Mn2O8Pb2V (P21/m)
functional: PBE+U
lattice parameter a: 7.373 Å
unit cell dimension b: 6.624 Å
lattice parameter c: 9.190 Å
lattice parameter β (conventional cell): 112.9 deg

HfO5W (Pm), -1% isotropic strain within the (001) plane
functional: PET-OMAD-S (machine-learned potential)
atomic volume: 13 Å3/atom

SrLi (Pm-3m)
functional: GGA-PBE
mean density of states in a window of roughly ±0.2 eV centred on EF: 0.999 states/eV per atom
average electron speed at the Fermi level: 5.052 10⁵ m/s

Se (Pmma), -3% biaxial strain in the (001) plane
functional: r2SCAN+D3(BJ)
distance from Se to its farthest first-shell neighbor: 2.619 Å
ε⊥ (normal to the (001) plane): 3.247 %